Simulation summary

## a-HfO₂ with 6.7 F/nm², reaction Ru(tmm)(CO)3 → Ru(tmm)(CO)2* + CO (Ru(tmm)(CO)3 = tricarbonyl(trimethylenemethane)ruthenium) at a full inhibitor layer of aniline (bound by aniline → aniline*; 3.3 per nm²), less one molecule per cell,, in-plane cell area 1.19 nm², pressure of the gas 10 Pa
transition-state theory on optB88-vdW//r2SCAN+rVV10 results
remark: not checked against measurements; one patch of a glass that a learned potential made; the slab has a lower form; with estimated vibrations
Arrhenius parameter E_a for the rate constant from the adsorbed state at 250 °C: 1.91 eV
log10 of the rate constant from the adsorbed state in s⁻¹ at 250 °C: -5.7
log10 of the backward rate constant (s⁻¹) at 250 °C: 9.8
log10 of the rate coefficient for desorption of the gaseous product in s⁻¹ at 250 °C: 13.0
log10 of the reaction probability at 250 °C: -15.2